crystal; symmetry; case; functional; remark; result
MgZnO2; P3m1; F substituting for O (site 6 of 6), 1 in 18; PBEsol; doubtful; substitution energy 0.43 eV
monoclinic ordered Sn0.2Ge0.8; Cm; arsenic replacing tin (site 2 of 2), 1/6 substitution; LDA; -; density of states within about 0.4 eV of the Fermi level 0.129 states/eV per atom
orthorhombic W6 Zr1; Fmmm; -; r2SCAN; -; calculated band gap 0.00 eV
rhombohedral ordered AlTe0.5Se0.5; R3m; -; PET-OMat-S+D3(BJ) (machine-learned potential); -; volume 27.4 Å³/atom
O4 W1 Zn1; -; slab cut parallel to the (001) plane, about 7 Å thick, with selenium in place of the outermost oxygen; HSE06; -; electron affinity 4.47 eV
orthorhombic ordered Sn0.5Ge0.25Si0.25; Pmm2; arsenic replacing tin (next to 2 Ge and 2 Sn), As doping level: 6.25%; PBEsol; doubtful; density of states within about 0.4 eV of the Fermi level 0.157 states/eV per atom
monoclinic Cl3 Li2 N3 Na1 Sc3; Cm; (0 1 0) surface plane, 15.0 Å slab; PBEsol; -; calculated band gap 2.88 eV
monoclinic P2 Pt1 Se6 Sn1; C2; free-standing 2D crystal, 2 ML; PBE; -; ionization energy 5.15 eV
SiO2; -; (100) film, about 13 Å thick; r2SCAN; -; electron affinity 3.66 eV
GeSi3C3Sn; P3m1; Al substituting for Ge, 1 in 4; SCAN; -; density of states within about 0.4 eV of the Fermi level 0.137 states/eV per atom
rhombohedral Ga1 In1 Se3; R3c; (11-20) surface plane, 10.2 Å slab; PBE; -; surface energy 0.15 J/m2
monoclinic Ge1 Ni1 Pt1 Si1; P2_1/m; -; PBE; -; "lattice constant a 5.379 Å; lattice constant b 3.576 Å; lattice constant c 6.090 Å; density 10.05 g/cm³; mean distance to the nearest neighbour 2.386 Å; β of the conventional cell 90.05 °"
trigonal Al1 Ga1 In1 N3; P3m1; lead replacing gallium, 1/4 substitution; HSEsol; -; "calculated widest gap near the Fermi level 0.733 eV; calculated gap between filled and empty levels 0.000 eV"
hexagonal Mo1 N3 Nb2; P-6m2; neutral vacancy on the niobium sublattice, 24-atom simulation cell; PBEsol; doubtful; density of states within about 0.4 eV of the Fermi level 0.353 states/eV per atom
monoclinic Nb1 O4 Y1; P2/c; (0 0 1) surface plane, 7.9 Å slab; PW91; -; electron affinity 3.55 eV
trigonal As1 Ga2 In1 Sb2; P3m1; -; LDA; -; density of states within about 0.4 eV of the Fermi level 0.090 states/eV per atom